First-principles data

pristine Ru(0001), bis(2,4-dimethylpentadienyl)ruthenium adsorbed on a full inhibitor layer of acetylacetone (enol) (bound by Hacac → C5H7O2* + ½ H2; 2.5 per nm²), less one molecule per cell,, 1.57 nm² surface unit cell; r²SCAN+rVV10 (remark: not checked against measurements); molecular adsorption energy (negative if bound) -1.09 eV
non-crystalline TiO2 with 4.1 surface OH groups per square nanometer, reaction C2H3O2* + H2 → AcOH + H* at a full inhibitor layer of acetic acid (bound by AcOH + OH* → C2H3O2* + H2O; 4.1 per nm²), 1.46 nm² surface unit cell; r²SCAN+rVV10 (remark: one patch of a glass that a learned potential made); H-O distance at the transition state (a bond that the reaction forms) 1.28 Å; H-Ti distance at the transition state (a bond that the reaction forms) 2.94 Å; H-H distance at the transition state (a bond that the reaction breaks) 0.94 Å; O-Ti distance at the transition state (a bond that the reaction breaks, shortest of 3) 2.08 Å; O-Ti distance at the transition state (a bond that the reaction breaks, longest of 3) 4.52 Å; lower bound on the transition state's imaginary frequency 337 cm-1
Si2H6(ads) on bare α-phase Al2O3(0001), coverage 0.73 per nm², reacted: split into Si2H5 (on O) and H (on Al), 1 Si-H bond opened; HSE06-D3//r²SCAN+rVV10 (remark: not checked against measurements; other products may be lower); reactive adsorption energy from the gas (negative if exothermic) -1.59 eV
unsupported (001) nanosheet comprising 3 cationic layers of orthorhombic Pca21-HfO2, polar direction c, 26 Å² surface cell with 1 F⁻ attached to the positive face and 1 O exchanged for F on the negative face; r²SCAN+rVV10 (remark: not checked against measurements); polar displacement in the film's middle as a share of the bulk's (along the bulk's direction) 114 %; polar displacement of the cations relative to the anions in the film's middle (in-plane magnitude) 0.052 Å; polar displacement of the cations relative to the anions in the film's middle (toward the positive face) 0.326 Å
Si(111), with one Cl on each top Si atom, C atom (in C2H6In; bonded to 3 H and In; one of 2 alike) of reacted InMe3 (split into C2H6ClIn (with Cl from the slab, with no bond to the surface) and CH3 (on Si)), coverage 0.87 per nm²; HSE06 ΔSCF on r²SCAN+rVV10 geometries (remark: not checked against measurements; other products may be lower); core-level C 1s binding-energy shift (relative to C bonded to 3 H and In in gaseous InMe3) -0.54 eV
ZnInGaO4 (space group R3m), Ge on In's site, ordered model, charge +1, no free-carrier scattering, 1e20 defects/cm³; HSE06 (partly with r²SCAN force constants) + T-matrix and Boltzmann transport (remark: the same calculation in r2SCAN missed its lab check on dopants that give free carriers; the defect's scattering is probably a little low; the real, disordered material conducts heat much less well); lattice thermal conductivity at 300 K (perpendicular to c) 25.9 W/(m K); lattice thermal conductivity at 300 K (along c) 18.6 W/(m K)
pair of neutral Si and Os atoms in vacuum, pair energy minus the sum of the isolated-atom energies, lowest state found; scalar-relativistic MP2 (remark: not checked against measurements; lacks spin-orbit coupling, which matters here); interaction energy (1.5 Å apart) 7.593 eV; interaction energy (1.6 Å apart) 2.527 eV; interaction energy (1.8 Å apart) -2.771 eV; interaction energy (2 Å apart) -4.454 eV
β-Si3N4(0001) (6.0 NH2/nm², 6.0 NH/nm²), O atom (in C2H4O; bonded to C, and to Si of the surface; accepting an H bond from N) of reacted MeCHO (turned into C2H6NO (with NH2 from the slab, on Si)), adsorbed at a surface density of 0.67 × 10¹⁴ per cm²; HSE06 ΔSCF on r²SCAN+rVV10 geometries (remark: its lab check passed, but had no case like this; other products may be lower); core-level O 1s binding energy (from the vacuum level of the adsorbate-free surface, calibrated to one measured line) 535.31 eV
AlN(0001), with NH2 on three in four of the top Al atoms and NH3 on the rest, etch step *Al + *NH2 + HF(g) + HF(g) → *Al-F + HF(g) + NH3(g) (HF turning NH2 into NH3, with a second HF as the proton's relay), 1.00 nm² cell; rev-vdW-DF2//r²SCAN+rVV10 (remark: not checked against measurements; a higher saddle may lie on the way; the polar slab has an unscreened field; the saddle covers only a later part of the step; the saddle covers only part of the step); reverse barrier (from the adsorbed products) 0.63 eV
Lu/Nb co-substituted Pca2₁ HfO2 (Lu on 6.25% of cation sites, Nb on 6.25% of cation sites), fully relaxed Hf28Lu2Nb2O64 supercell, one special quasi-random structure; DFT-PBEsol (remark: not checked against measurements); lattice constant a 5.232 Å; lattice constant b 5.021 Å; lattice constant c 5.047 Å
the reaction CH3CHCH3* → CH3CHCH2* + H* on Al-terminated γ-TiAl(110); rev-vdW-DF2; C-H distance in the transition state (breaking bond) 1.47 Å; magnitude of the transition state's imaginary frequency (rigid slab) 946 cm-1; net Bader charge on the adsorbate in the transition state -0.87 e; zero-point correction to the forward barrier -0.16 eV
pristine Mo(110), reaction phenol → C6H5O* + H* (by C-H scission), 1.12 nm² surface unit cell; r²SCAN+rVV10; C-H distance at the transition state (a bond that the reaction breaks) 1.66 Å; lower bound on the transition state's imaginary frequency 1141 cm-1